Calculations on triclinic Sb₄In₂Se₇SCl₂ in P1 with PET-OMAD-S (machine-learned potential) yield a shear modulus (Hill average) of 22.17 GPa, a Young's modulus (Hill average) of 56.84 GPa, a highest zone-centre vibration of the computed cell of 248.7 cm⁻¹, an energy of mixing from Sb2InSe4Cl and Sb2InS4Cl in the C2/m structure of 3.175 meV/atom, a Poisson's ratio (Hill average) of 0.282 and a longitudinal speed of sound in a polycrystal of 3.526 km/s. With DFT-r2SCAN, we obtain for the point defect V_Nb⁰ in trigonal NbCoP in P31m (27-atom simulation cell) a density of states within about 0.4 eV of the Fermi level of 0.728 states/eV per atom.